{"compound": "Ga2BP3", "space_group": "P3m1", "system": "-2.25% biaxial strain in the (0001) plane", "method": "TPSSh", "calculated minimum direct band gap [eV]": 1.806}